Simulation summary

formula & symmetry & theory & result \\
\hline
LiHCl$_{2}$ & No. 113 & optB86b-vdW & calculated E$_{g}$ 6.10 eV \\
HfNiP & No. 187 & r²SCAN & D$_{calc}$ 10.36 g cm⁻³; cohesion energy 5.96 eV atom⁻¹; N(E$_{F}$) 0.542 per eV per atom \\
Hf$_{2}$I$_{3}$Br$_{3}$ & No. 59 & r²SCAN+D4 & ΔH$_{f}$ -1.25 eV atom⁻¹ \\
InAlSi$_{2}$O$_{6}$ & No. 2 & r²SCAN & magnetic moment 0.00 Bohr magnetons per atom \\
KBaNbO$_{4}$ & No. 12 & HSE & calculated E$_{g}$ 5.68 eV \\
BaInSe$_{2}$Cl & No. 26 & HSE & calculated minimum direct band gap 2.39 eV \\
MgZrF6 & Fm-3m & GGA-PBE & magnetic moment 0.00 Bohr magnetons per atom \\
LaYNi2O6 & R3 & r²SCAN+U & max. atomic moment 1.44 μ_B; magnetic polarization J 0.21 T; energy gain of the FM state over the most stable alternative spin configuration 34 meV per magnetic atom \\